First-principles data

DFT-r2SCAN run on V_O + H near the interface of a-Al2O3 on a-In3GaZn2O8, 1.3 Å into the amorphous Al2O3 from interface 1 (remark: one site in one model; a nearby site is lower; a lower state of another sort isn't counted; a lower structure may be missing; the passivant doesn't stay bonded at the defect; includes a wider rearrangement of the stack; its depth differs with its charge; not checked against measurements) finished: binding energy versus interstitial H 5.8 Å into amorphous Al2O3, positive if bound, p-type limit with E_F at the a-In3GaZn2O8 VBM = 1.23 eV, binding energy (positive if bound) relative to interstitial H 5.8 Å into the amorphous Al2O3, Fermi level at the CBM of amorphous In3GaZn2O8 = 1.23 eV